Within DFT (PBEsol), randomly distributed P_Al substitutional defects in copper dialuminide (I4/mcm) (11.9 per 100 lattice sites, or 18% of the Al sites) (remark: many defects may have changed form on relaxing; not fully relaxed) is found to have a minimum P–P nearest-neighbor distance of 2.29 Å, a minimum P–Cu nearest-neighbor distance of 2.20 Å, a minimum P–Al nearest-neighbor distance of 2.36 Å, a minimum Cu–Cu nearest-neighbor distance of 2.38 Å, a minimum Cu–Al nearest-neighbor distance of 2.38 Å and a minimum Al–Al nearest-neighbor distance of 2.62 Å.